Q: What does Meep, on r2SCAN give for tetragonal Sr₃Ru₂O₇ (SRO327) (I4/mmm, tetragonal)?
A: The wire-grid extinction ratio at 248 nm is 10.2 dB and the wire-grid transmittance at 248 nm is 65 %.

Q: What does Meep, on r2SCAN give for tetragonal O₄PdSr₂ (I4/mmm, tetragonal)?
A: The wire-grid extinction ratio at 248 nm is 13.6 dB and the wire-grid transmittance at 248 nm is 45 %.